[ωB97M-V/SMD//B3LYP-D4] the aqueous cleavage of the Si-Si bond of SiF3-SiH2PH2 (a cluster model of phosphorus-doped silicon) by F⁻, 3 further explicit waters, etchant at 1 mol/L, associative path (remark: this method missed its lab check): ΔG for forming the first intermediate, an adduct, from the separate reactants at 25 °C = -23.6 kJ/mol, G_rel(TS2) at 25 °C (Si–O bond making, isolated reactants = 0) = -7.4 kJ/mol, relative Gibbs energy of the adduct INT2 (25 °C, separated reactants as zero) = -8.7 kJ/mol, Gibbs energy of the third transition state relative to the separated reactants (Si-Si breaks and 2 H transfers, 25 °C) = 44.0 kJ/mol, product-complex free energy at 25 °C, referenced to the free reactants = -136.9 kJ/mol